Formula  Case  Method  Remark  Share of the named motion in the band [%]
hydroxyl-covered (0001) face of alpha-Al2O3 with 15.3 bridged OH groups/nm²  band of the Al-O stretch of OH bonded to two Al (mixed with the bend of OH bonded to two Al; motion of the slab's own bonds; the higher in wavenumber of 2 such; one mode per cell) at the reacting site after the step O-H* + MoOCl4 → O-MoOCl3* + HCl, 1.4 nm² supercell  r2SCAN+rVV10  the product may have lower forms; less sure, as it couples to atoms that were held  45